Calculated properties

Compound	Symmetry	System	Theory	Remark	Result
CrFe₃P₂	Pm	-	DFT-PBE	-	volume per atom 11 Å3/atom
WFe₂Al	I4/mmm	-	EAM (force field)	doubtful	Debye temperature derived from elastic moduli 354.1 K
chromium disulfide (CrS₂)	P-3m1	uniaxial strain ε = +1.2% along [1-100]	rev-vdW-DF2	-	density of states within about 0.2 eV of the Fermi energy 0.665 states/eV per atom; Fermi velocity averaged over the Fermi surface 2.690 10⁵ m/s; spin polarization P close to the Fermi level 85.50 %; maximum site-projected spin moment 2.310 Bohr magnetons; strain-induced change in total energy 0.825 meV/atom; uniaxial tensile stress (negative in compression) 1.292 GPa
YSc₅N₆	Pmmm	(001) plane strained biaxially by -3%	DFT (LDA)	-	computed energy band gap 0.0 eV
NaPt₃Al	P6/mmm	-	DFT-PBE	-	volume per atom 18 Å3/atom
HfZrSn₂Se₈	-	sheet	DFT-HSE06	doubtful: the step to a band edge, which was taken from another method's bands, may not hold here	computed energy band gap 0.0 eV
LiLaSnP₂	Pmmm	-	DFT-PBE	-	volume per atom 21 Å3/atom
Zn3SeTe2	Cmc21	+4.5% biaxial strain in the (001) plane, other dimensions held	PBE+D3	-	computed lowest direct bandgap 0.806 eV
ZrTiO4	I41/amd	-	DFT-PBEsol	-	lowest q = 0 optical phonon frequency ν_opt (minus sign if imaginary) 103.2 cm^-1; mean clamped-ion dielectric constant 5.226
MgSn₅O₆	P4mm	(001) plane strained biaxially by -0.75%	r²SCAN+rVV10	-	effective mass of electrons 0.37 m_0
Cs₆OCl₄	R-3c	(0001) plane strained biaxially by -2%	HSE06@PBE	-	computed energy band gap 3.4 eV
PdCo₃	R-3m	(0001) plane strained biaxially by -1.5%	rSCAN	-	computed energy band gap 0.0 eV
CsRbZrCl6	F-43m	-	DFT-PBE	-	volume per atom 33 Å3/atom
Ga₆P₃As₂Sb	P3m1	-	DFT-PBE	-	volume per atom 23 Å3/atom
Ba2HgO3	C2/c	-	DFT-PBEsol	-	theoretical density 7.638 g/cm3; nearest-neighbor distance averaged over all atoms 2.320 angstrom; lattice constant a 6.095 angstrom; lattice parameter b 11.80 angstrom; unit cell dimension c 12.69 angstrom; cell angle beta (conventional cell) 94.50 degrees
Sr2CuCl4I2	I4/mmm	-	DFT-PBE	-	density of states within about 0.2 eV of the Fermi energy 0.372 states/eV per atom